Simulation summary

CsO2Sc (No. 122)
functional: r²SCAN+rVV10
compression modulus: 53 GPa

Co3NiPdPtCu4 (P4/mmm)
functional: r2SCAN
compression modulus: 193 GPa